DFT results

rhombohedral BaTiO3 (R3m), N substituting for O, 16.7% N by GGA-PBE => cell parameter a 5.772 Å, lattice parameter c 7.098 Å, average distance from the impurity site to its closest neighbour 2.058 Å, atomic volume change ΔΩ/Ω$_0$ 1.044 %
TaNbP2 (Imm2), Si substituting for P (next to 4 Nb and 2 Ta), 1 in 18 by GGA-PBEsol => cell parameter a 3.304 Å, unit-cell parameter b 3.337 Å, lattice parameter c 11.29 Å, average distance from the dopant site to its 6 nearest neighbors 2.555 Å, atomic volume change ΔΩ/Ω$_0$ 0.369 %